{"compound": "amorphous HfO2 between TiN(111) electrodes with 5.2 more O per nm²", "system": "O atom (bonded to 3 Hf at 2.02 to 2.17 Å; 3.8 Å into the amorphous HfO2 from the electrode's outer plane) in a stack", "method": "r²SCAN ΔSCF", "remark": "atoms' shifts narrowly missed their lab check; one small model of the interface; the stack has a lower, rebuilt form; the shift's zero is unsure by a few tenths of an eV", "O 1s XPS chemical shift referenced to the average binding energy of amorphous HfO2 sites 3 to 5.5 Å from the metal [eV]": -0.25}
{"compound": "amorphous oxide of In and Zn in the atomic ratio 1:1", "system": "H atom (neighbours In at 1.88 Å (which has 4 O), Zn at 1.99 Å (5 O), In at 2.16 Å (5 O); nearest O at 2.54 and 2.54 Å) at interstitial H (charge -1; as H on metal; nearest metals In at 1.9 Å, Zn at 2.0 Å, In at 2.2 Å, In at 3.0 Å and In at 3.4 Å)", "method": "HSE06 on r²SCAN geometries", "remark": "such values missed their lab check, which had only other elements; a learned potential made the glass; usually not the lowest form at this charge; includes a lasting rearrangement of the glass", "C_Q(²H) [MHz]": 0.032, "quadrupolar asymmetry parameter ηQ": 0.50}
{"compound": "substitutional B at the Si site near the interface between SiO2 and the polar faces of 4H-SiC", "system": "3.7 Å into the 4H-SiC from interface 1, the Si face, (0001), of 4H-SiC against SiO2", "method": "HISS", "remark": "one site in one model; the same calculation in HSE06 missed its lab check", "thermodynamic transition level ε(0/-1) relative to the 4H-SiC valence band maximum [eV]": 0.82}
{"compound": "RuCp2 adsorbed on bare Si(111), with adatoms and rest atoms (2×2)", "system": "coverage 0.65 per nm², intact", "method": "r²SCAN+rVV10", "remark": "partly dissociated, with a bond stretched by over 18%; some Bader basins are ill defined", "adsorbate net charge from Bader analysis [e]": -1.00}
{"compound": "reaction in water in which H2SO5 oxidizes the Si–H bond of Si(SiH3)F2–H (a molecular model of silicon)", "system": "3 further explicit waters, etchant at 1 mol/L, its parts already together, multistep oxidation", "method": "LC-ωPBE-D3(BJ)/SMD//B3LYP-D4", "remark": "this method missed its lab check", "Gibbs free energy barrier at 25 °C (largest rise from the reactants or any preceding minimum) [kJ mol⁻¹]": 110.7, "log10 of the reaction rate per bond in 1/s from the Eyring equation at 25 °C with the preassociated etchant complex at 1 M": -6.6}
{"compound": "(10-10) face of beta-Si3N4 carrying 4.5 NH2 and 4.5 NH groups per square nanometer", "system": "etch step (*N)3SiF + HCl(g) → (*N)2SiClF + *NH (HCl breaking the Si-N back bond), 1.32 nm² cell", "method": "r²SCAN+rVV10", "remark": "this method missed its lab check on barriers; a higher saddle may lie on the way", "E(TS) − E(separated reactants) [eV]": 0.84, "reverse barrier [eV]": 0.39}
{"compound": "P42/nmc tetragonal HfO2 containing 6.25% silicon and 6.25% tin on the metal sites", "system": "stress-free, one quasi-random Hf28Si2Sn2O64 cell", "method": "r²SCAN+rVV10", "remark": "the tetragonal cell is distorted, and is tetragonal only on average", "mean Born charge of silicon [e]": 3.86, "mean Born charge of hafnium [e]": 5.19, "mean Born charge of tin [e]": 4.46, "mean Born charge of oxygen [e]": -2.53}
{"compound": "interstitial O near the interface of amorphous HfO2 on amorphous In3GaZn2O8", "system": "5.1 Å into the amorphous HfO2 from interface 1, bonded to 3 Hf + 1 O at charge +2, bonded to 3 Hf at charge -2", "method": "TASK", "remark": "one site in one model; includes a wider rearrangement of the stack; the defect moves or rebonds away from this site; the same calculation in HSE06 missed its lab check", "effective correlation energy U_eff at charge state -1 [eV]": -0.35}
{"compound": "polar orthorhombic (Pca21) HfO2 with La on 6.25% of the cation sites and Nb on 6.25% of the cation sites", "system": "clamped to the polar phase's (001) plane at -2% biaxial strain, in its own lowest orientation, one quasi-random Hf28La2Nb2O64 cell", "method": "DFT-LDA", "remark": "not checked against measurements", "smallest pseudocubic lattice constant [Å]": 4.917, "length of the middle pseudocubic axis [Å]": 5.099, "pseudocubic long-axis length [Å]": 5.226}
{"compound": "C", "space_group": "No. 227", "system": "Si_C–V_C center, net spin 2 μB at charge 0 and 1 μB at charge -1", "method": "DD-r²SCAN", "remark": "such values missed their lab check", "luminescence band width at 0 K for capture of an electron by the defect with charge 0 [eV]": 0.29, "0 K emission peak width (FWHM) for capture of a VBM hole by the -1 charge state [eV]": 0.12}
{"compound": "atomic O on the Ir(111) surface", "system": "the most weakly bound atom of an adsorbed layer of 15.5 O atoms/nm² (9 per cell), with the others left on the surface, most stable site", "method": "rev-vdW-DF2", "remark": "metastable, as a structure with a displaced host atom lies lower", "maximal host-lattice displacement u_max produced jointly by all O atoms in the cell [Å]": 0.08, "energy needed to deform the host lattice to accommodate all O atoms in the cell [eV]": 0.21}
{"compound": "H-covered Si(001)-2×1", "system": "reaction GeCl4(g) + H* → GeCl3* + HCl(g) (exchange with a surface group; the two bonds swap partners) at a surface Ge atom next to Si, 2.36 nm² cell", "method": "rev-vdW-DF2//r²SCAN+rVV10", "remark": "not checked against measurements", "adsorption energy E_ads of the reactant (negative = exothermic) [eV]": -0.34, "net energy change from isolated reactants to isolated products [eV]": -0.54}